First-principles data

Crystal, Space group, System, Method, Remark, Mean electron mass [m_e]
Hf2O8SiTi, "P2/m, monoclinic", -, GLLB-SC, doubtful, 1.74
C10H24P2O4, "C2/m, monoclinic", -, HSE06+D3(BJ), -, 1.78
ordered Mg0.25Zn0.75Se0.75Te0.25, "Amm2, orthorhombic", -, DFT (r2SCAN), -, 0.15
GeS7Sb4, "P-3m1, trigonal", -, rev-vdW-DF2, -, 0.20
P6PdSr, "C2/m, monoclinic", -, WC, doubtful: the gap is so narrow that the bands may be inverted, 0.18
Fe4Sb4Se3S, P1, at 20 GPa, DFT-PBEsol, doubtful, 0.80
KLiSn4I10, I422, -, DFT (r2SCAN), doubtful, 0.30
MgO6Sn5, "P4mm, tetragonal", (001) plane strained biaxially by +1%, r2SCAN+D3(BJ), -, 0.37
ClFH8N2, "F-43m, cubic", at a pressure of 2.5 GPa, WC, -, 0.43
Mg2NiO4, "Cmmm, orthorhombic", -, hybrid DFT (HSE06), -, 0.77
C5H4N2O3Se2, "P-1, triclinic", at a pressure of 2 GPa, r2SCAN+D3(BJ), -, 1.71
La4O8Si, "C2/m, monoclinic", -, DFT-PBEsol, -, 0.63
Sc2Se2Te, "Immm, orthorhombic", (001) plane strained biaxially by -1%, DFT-PBEsol, doubtful: the gap is so narrow that the bands may be inverted, 0.40
Ca2HfO4, I4/mmm, -, DFT-PBEsol, -, 0.50
Pb4H6Cl10Si4, P-1, -1.2% uniaxial strain along [100], HSE06+D3(BJ), -, 0.94
C7H4F2Se, "P21/m, monoclinic", -, rVV10, doubtful, 1.50